With LAK, we obtain for Li2RuO3 (lithium ruthenate) (Immm) a density of states within about 0.2 eV of the Fermi energy of 0.208 states/eV per atom, a spin polarization near the Fermi level of -99.93 % and a largest on-site spin moment of 1.500 Bohr magnetons.
Calculations on Al2AgS4 (P-42m) (biaxially strained by +1% in the (001) plane) with N12 yield a density of states within about 0.2 eV of the Fermi energy of 0.665 states/eV per atom, an E_strain of 1.016 meV per atom and an average in-plane stress (tensile positive) of 0.821 GPa.
With r2SCAN-L, we obtain for PtSi2 (Pnnm) a density of states within about 0.2 eV of the Fermi energy of 0.348 states/eV per atom.
Calculations on AlCo3Nb2 (Cmmm) with SOGGA yield a density of states within about 0.2 eV of the Fermi energy of 1.023 states/eV per atom.
With DFT-PBEsol, we obtain for Cu7Co2 (P-31m) (in the Co2Pt7 lattice) a density of states within about 0.2 eV of the Fermi energy of 0.680 states/eV per atom, a spin polarization near the Fermi level of -48.41 %, a largest on-site spin moment of 1.789 Bohr magnetons and a M_orb for the most magnetic atomic species of 0.139 Bohr magnetons.
With v2-sregTM, we obtain for AlV2B2 (Cmmm) (in the Mn2AlB2 lattice) a density of states within about 0.2 eV of the Fermi energy of 0.754 states/eV per atom, a spin polarization near the Fermi level of 0.13 % and a largest on-site spin moment of 0.327 Bohr magnetons.
With hybrid DFT (HSE06), we obtain for AuCo4Ta (F-43m) (in the ferromagnetic phase) a density of states within about 0.2 eV of the Fermi energy of 0.506 states/eV per atom, a spin polarization near the Fermi level of -41.70 % and a largest on-site spin moment of 1.946 Bohr magnetons.
Calculations on AuNb (P4/mmm) with DFT (LDA) yield a density of states within about 0.2 eV of the Fermi energy of 0.857 states/eV per atom and a ⟨vF⟩ of 5.444 10⁵ m/s.
With vdW-DF-cx, we obtain for Sn3MgN4 (Pm-3m) a density of states within about 0.2 eV of the Fermi energy of 0.202 states/eV per atom, a Voigt–Reuss–Hill shear modulus of 96.25 GPa, a Hill Young's modulus EH of 237.9 GPa, a C11 of 272.4 GPa, a C12 of 89.23 GPa and a C44 of 99.48 GPa.
With N12, we obtain for Nb2Ti4W2Ta (C2/m) a density of states within about 0.2 eV of the Fermi energy of 1.484 states/eV per atom.
With WC, we obtain for Co2Al3 (P-3m1) (-1% biaxial strain in the (11-20) plane) a density of states within about 0.2 eV of the Fermi energy of 0.768 states/eV per atom.
With rVV10, we obtain for ZrTaAl (P63/mmc) a density of states within about 0.2 eV of the Fermi energy of 0.416 states/eV per atom.
With revTPSS, we obtain for TaSrSb2 (R-3m) a density of states within about 0.2 eV of the Fermi energy of 0.716 states/eV per atom and a ⟨vF⟩ of 3.302 10⁵ m/s.
With SCAN+rVV10, we obtain for Rh4NiCu (P3m1) (-2.4% uniaxial strain along [0001]) a density of states within about 0.2 eV of the Fermi energy of 1.196 states/eV per atom, a spin polarization near the Fermi level of -2.32 % and a largest on-site spin moment of 0.974 Bohr magnetons.
With DFT-PBEsol, we obtain for GaInCo2Ir2Hf2 (P-4m2) (biaxially strained by +1% in the (001) plane) a density of states within about 0.2 eV of the Fermi energy of 0.589 states/eV per atom, an E_strain of 3.203 meV per atom and an average in-plane stress (tensile positive) of 3.477 GPa.
With r2SCAN+SOC, we obtain for Pt4GeTe5 (R-3m) (biaxially strained by +2.4% in the (11-20) plane) a density of states within about 0.2 eV of the Fermi energy of 0.490 states/eV per atom.